Simulation summary

Task: estimate the HSE06 with spin–orbit coupling result for conduction electrons in hexagonal WSe2 in P-6m2, #187.
Answer: highest power factor over relaxation time (300 K) 16 ×10¹⁰ W/(m K² s), highest power factor over relaxation time (600 K) 53 ×10¹⁰ W/(m K² s) and highest power factor over relaxation time (900 K) 88 ×10¹⁰ W/(m K² s)

Q: What does r2SCAN with spin–orbit coupling give for positive charge carriers (holes) in monoclinic RbCuPdSe5 in P2_1/m, #11 (remark: The undoped crystal's own electrons and holes change the coefficient by 10 μV/K or more up to 10¹⁸ per cm³ at 900 K, and the second set's often at heavier doping and lower temperature too. Those values hang on the gap, and on giving electrons and holes the same relaxation time. r2SCAN usually makes a gap too narrow)?
A: The highest power factor over relaxation time (600 K) is 24 ×10¹⁰ W/(m K² s) and the highest power factor over relaxation time (900 K) is 26 ×10¹⁰ W/(m K² s).

Task: estimate the HSE06 with spin–orbit coupling result for positive charge carriers (holes) in olivine-type Ca2SnS4.
Answer: highest power factor over relaxation time (600 K) 20 ×10¹⁰ W/(m K² s) and highest power factor over relaxation time (900 K) 27 ×10¹⁰ W/(m K² s)

Task: estimate the r2SCAN with spin–orbit coupling result for positive charge carriers (holes) in tetragonal HfGeTe in P4/nmm, #129 (remark: The undoped crystal's own electrons and holes change the coefficient by 10 μV/K or more up to 10²¹ per cm³ at 300 K, up to 10²¹ at 600 K and up to 10²¹ at 900 K, and the second set's often at heavier doping and lower temperature too. Those values, of which some even have their sign reversed, hang on the overlap, and on giving electrons and holes the same relaxation time. r2SCAN can close a real gap. HSE06 gives these bands no gap).
Answer: highest power factor over relaxation time (600 K) 0.042 ×10¹⁰ W/(m K² s)

Task: estimate the HSE06 with spin–orbit coupling result for positive charge carriers (holes) in orthorhombic LiSrAs in Pnma, #62.
Answer: highest power factor over relaxation time (with a coefficient of at least 100 microvolt per K, 900 K) 27 ×10¹⁰ W/(m K² s)

Q: What does r2SCAN with spin–orbit coupling give for electrons in Au3SnP7 in P21/m (remark: The undoped crystal's own electrons and holes change the coefficient by 10 μV/K or more up to 10¹⁸ per cm³ at 300 K, up to 10¹⁹ at 600 K and up to 10²⁰ at 900 K, and the second set's often at heavier doping and lower temperature too. Those values hang on the gap, and on giving electrons and holes the same relaxation time. r2SCAN usually makes a gap too narrow. HSE06 gives these bands a gap of 0.47 eV)?
A: The highest power factor over relaxation time (300 K) is 6.3 ×10¹⁰ W/(m K² s), the highest power factor over relaxation time (600 K) is 19 ×10¹⁰ W/(m K² s) and the highest power factor over relaxation time (900 K) is 34 ×10¹⁰ W/(m K² s).

Q: What does HSE06 with spin–orbit coupling give for positive charge carriers (holes) in rocksalt LaN in Fm-3m, #225?
A: The highest power factor over relaxation time (300 K) is 21 ×10¹⁰ W/(m K² s), the highest power factor over relaxation time (600 K) is 69 ×10¹⁰ W/(m K² s) and the highest power factor over relaxation time (900 K) is 130 ×10¹⁰ W/(m K² s).

Q: What does HSE06 with spin–orbit coupling give for holes in BaCu2O2 in I41/amd?
A: The highest power factor over relaxation time (300 K) is 6.9 ×10¹⁰ W/(m K² s), the highest power factor over relaxation time (600 K) is 13 ×10¹⁰ W/(m K² s) and the highest power factor over relaxation time (900 K) is 18 ×10¹⁰ W/(m K² s).